First-principles data

According to transition-state theory on optB88-vdW//r²SCAN+rVV10 (no better than guessing on published processes), the initial uptake of MoCl5 with no inhibitor on bare Mo(110) versus α-cristobalite SiO2(101) with 4.9 single silanols per nm² (precursor pressure of 10 Pa) (remark: r2SCAN+rVV10 missed its lab check on sticking probabilities; first steps on ideal surfaces, not a film's selectivity; this approach missed its lab check on selectivity; uptake on Mo(110) may be too high; uptake on hydroxylated cristobalite may be too low) has a lg of the Mo(110)/hydroxylated cristobalite uptake rate ratio at 250 °C of 1.6, a lg of the Mo(110)/hydroxylated cristobalite uptake rate ratio at 400 °C of 2.6 and a lg of the Mo(110)/hydroxylated cristobalite uptake rate ratio at 550 °C of 3.1.